DFT results

Calculations on C on N's site in a stack of amorphous HfO2 and amorphous SiO2 between TiN(001) electrodes with 1.7 more O per nm² (in the electrode's outer plane at interface 1 (with the amorphous HfO2), at a site bonded to 5 Ti, 8.6×10¹³ per cm²) with HSE06 (remark: one site in one model) yield a Bader partial charge of C of -1.79 e.
With optB88-vdW on rev-vdW-DF2 geometries, we obtain for an ordered monolayer of the phosphonic acid C2H7O3P (R-PO(OH)2 → RPO3H* + ½ H2, R = ethyl) on bare Al(111) (4.15 molecules per nm², 2 per cell) (remark: not checked against measurements; noisy by about 0.05 eV) a substrate workfunction (WF) before SAM deposition of 4.21 eV.
Calculations on O$_2$ on GaN(0001) whose topmost Ga atoms carry H at 75% occupancy (molecularly adsorbed at 0.95 per nm²) with r²SCAN+rVV10 (remark: the slab has an unscreened polarization field; at best metastable, as a reacted form is lower in r2SCAN+rVV10) yield a shortest bond from adsorbate O to surface Ga of 2.31 Å and a maximum adsorption-induced O–O bond length change of 0.006 Å.
Calculations on Ta diffusion in bulk Ru with RPBE (remark: the same calculation in r2SCAN missed its lab check) yield a sum of migration energy and any defect formation energy of 4.75 eV.
With HSE06, we obtain for the (Be$_{\mathrm{C}}$ + Mg$_{\mathrm{C}}$) complex in cubic diamond (C) (charge 0, spin 1, about C3v symmetry, nucleus: C with 4 C at 1.53 to 1.54 Å, 2.39 Å from the atom with the most spin, mean of 6 alike) a smallest-magnitude principal value of the ¹³C hyperfine tensor of 9.41 MHz, a ¹³C hyperfine principal value A$_2$ (intermediate in magnitude) of 9.53 MHz, a principal ¹³C hyperfine coupling constant of largest magnitude of 16.5 MHz and a core polarisation term of the ¹³C isotropic HFCC of -2.22 MHz.
Calculations on the (Be$_{\mathrm{B}}$ + Be$_{\mathrm{B}}$) complex in hexagonal BN (at the measured lattice, charge 0, spin 1, about C1 symmetry, nucleus: Be with 3 N at 1.60 to 1.65 Å, part of the defect, 1.6 Å from the atom with the most spin) with HSE06 yield a principal ⁹Be hyperfine coupling smallest in magnitude of 3.55 MHz, a middle in absolute value of the three ⁹Be principal hyperfine couplings of 5.04 MHz and a ⁹Be hyperfine tensor principal value of greatest absolute size of 6.23 MHz.
With r2SCAN, we obtain for O vacancy close to the In$_{0.5}$Ga$_{0.5}$As(110)/Al$_2$O$_3$ interface (0.3 Å into the amorphous Al2O3 from interface 1, the upper (110) face of In0.5Ga0.5As against Al2O3, at a site bonded to 2 Al + 1 Ga) (remark: one site in one model; one charge is only metastable; includes a wider rearrangement of the stack; the carrier is trapped on other atoms nearby; not converged with the cell's size; the same calculation in HSE06 missed its lab check) a Fermi level position above the In$_{0.5}$Ga$_{0.5}$As VBM where the stable charge state changes between +1 and 0 of -0.26 eV.
With r²SCAN on r²SCAN+rVV10 geometries, we obtain for a surface Hf atom (bonded to 6 O, and to Cl of the adsorbate; 1.1 Å below the adsorbate-free surface's top heavy atom; one of 2 alike) beside reacted AlCl3 (split into AlCl2 (on Hf and O) and Cl (on Hf)) on HfO$_2$(001) (monoclinic, hydroxylated, bridging OH at 7.6 nm⁻²) (areal coverage of 0.95 per square nanometer) (remark: other products may be lower) a net Bader charge of the hafnium atom in the ground state of 2.57 e, a net Bader charge of the core-ionized hafnium atom, core-hole charge included of 2.71 e and a spread of the Hf 4f7/2 initial-state shifts across like atoms (highest minus lowest) of 0.25 eV.